Simulation summary

With r²SCAN, from the optical spectrum, we obtain for Rh2ZrSi (rhodium zirconium silicide) [Cmcm, #63] a Drude plasma energy ħω_p of 3.70 eV.
With derived from AMSET without the carriers' screening of phonons (r²SCAN's bands fitted to HSE06's, with spin-orbit coupling), and from the phonons' Boltzmann equation (r²SCAN), we obtain for orthorhombic ZnSnN2 [Pna21] a figure of merit zT at 600 K and optimal hole doping, with κl scaled from its 300 K value of 0.0469.
Calculations on a (101) slab of Sr-Ag-Cd compound Sr2Ag5Cd5 [Cmmm, #65] with r2SCAN yield a surface energy per unit area of 0.74 J m-2.
Calculations on As4 Ge1 O12 [Pbcn, #60] with HSE06, on the structure from r²SCAN, of the electrons alone, at long wavelengths yield a Δn (HSE06) of 0.082 and a HSE06 refractive index of 1.760.
Calculations on BaPd2Al [Pmmn] with r²SCAN+rVV10 yield a mean atomic volume of 23.5 Å³ per atom.
Calculations on As1 Cr1 O6 Sn1 [P4_2nm, #102] with r²SCAN+U yield a ρ_calc of 6.10 g/cm3 and an energy above the convex hull of competing phases of 28 meV atom⁻¹.
With r2SCAN, we obtain for a (001) slab of LiAlSe2 (lithium aluminum selenide) [Pna2_1, #33] (remark: perhaps lowered by a distortion) a surface energy per unit area of 0.57 J m-2.
Calculations on ScGaO3 (scandium gallium oxide) [P6_3cm, #185] with r²SCAN+rVV10 yield a net magnetization of 0.00 μB per atom.
With r²SCAN with the gap of HSE06, with independent particles, we obtain for Ni2V2O7 (nickel vanadium oxide) [P2_1/c, #14] a k (film, λ = 193 nm) of 1.23 and a 193 nm refractive index (RI) of the film of 2.51.
With HSE06, we obtain for NiAs2O6 [P-31m] a phonon mean free path at which the normalized cumulative κL reaches 0.5 (BTE with HSE06, T = 300 K) of 50.0 nm and a τ_4ph⁻¹/τ_tot⁻¹ for heat-carrying phonons at T = 300 K (HSE06, Boltzmann equation) of 5.0 %.
Calculations on C1 Ce1 Mo2 Si2 [P4/mmm, #123] with r2SCAN yield a formation energy of -0.54 eV per atom.
Calculations on a (10-1) slab of Ta2NbC2 (tantalum niobium carbide) [C2/c, #15] with r2SCAN yield a WF of 4.05 eV.
With r2SCAN, we obtain for Pr2WC2 (praseodymium tungsten carbide) [P4_2/mnm, #136] a ρ_calc of 9.06 g/cm3, an energy above the convex hull of competing phases of -30 meV atom⁻¹ and an electronic DOS g(EF) of 0.52 per eV per atom.
With r2SCAN, we obtain for Li5TaO5 (lithium tantalum oxide) [C2/m, #12] a mean atomic volume of 9.7 Å³ per atom.
Calculations on CuGa2AsSe2 [I-4m2] with HSE06 yield a net magnetization of 0.00 μB per atom.
Calculations on Ca7Sb3N2 [I4/mmm] with PBEsol yield a formation energy of -1.11 eV per atom.
With r2SCAN, we obtain for Cs3Cu3P2 (cesium copper phosphide) [R-3m, #166] a ρ_calc of 4.68 g/cm3, an energy above the convex hull of competing phases of -37 meV atom⁻¹ and a cohesive energy (E_coh) of 2.95 eV per atom.
Calculations on Cu2InAlTe4 (copper indium aluminum telluride) [I-4, #82] with DD-r²SCANH with spin-orbit coupling yield a DD-r²SCANH Eg(min. direct) − Eg(fundamental) of 0.00 eV.
With r2SCAN, we obtain for Hf2Al3C4 (hafnium aluminum carbide) [P6_3/mmc, #194] a formation energy of -0.62 eV per atom.
Calculations on Cu4MnTe4 (copper manganese telluride) [C2/m, #12] with r2SCAN yield a ρ_calc of 6.74 g/cm3, an energy above the convex hull of competing phases of 48 meV atom⁻¹, a cohesive energy (E_coh) of 3.25 eV per atom and an electronic DOS g(EF) of 0.43 per eV per atom.
Calculations on Sr2Mn2Sb2O [P63/mmc] with HSE06, on the structure from r²SCAN+rVV10, of the electrons alone, at long wavelengths yield a n of 2.920 and a birefringence of 0.400.
With Boltzmann equation in r²SCAN, we obtain for Hg3CdTe4 [P-43m] (remark: without scattering by electrons) a max-to-min anisotropy ratio of the phonon thermal conductivity at 300 K from r²SCAN BTE calculations of 1.00, a worst-direction phonon thermal conductivity kph at 300 K (Boltzmann transport, r2SCAN) of 0.76 W/mK and a lattice thermal conductivity (κxx + κyy + κzz)/3 at 300 K in r2SCAN of 0.80 W/mK.
Calculations on CsLaCdTe3 (cesium lanthanum cadmium telluride) [Cmcm, #63] with Boltzmann equation in r²SCAN+rVV10 yield a ratio of coherence conductivity κc to total lattice thermal conductivity κL at 300 K (BTE with the r2SCAN functional) of 8.70 %, a κ_lat anisotropy (most conductive over least conductive direction) at T = 300 K in r2SCAN with a dispersion correction of 3.55, a smallest principal value of the lattice thermal conductivity tensor at 300 K from r²SCAN with van der Waals interactions of 0.38 W/mK, a r2SCAN+vdW average phonon linewidth-to-frequency ratio at 300 K of 2.5 % and a directionally averaged lattice thermal conductivity κL at 300 K from the r2SCAN phonon BTE of 0.86 W/mK.
With r2SCAN, we obtain for BaSr3Zr4O12 (barium strontium zirconium oxide) [Pm, #6] (remark: without LO-TO splitting) an ω_max(Γ) of 791 cm-1.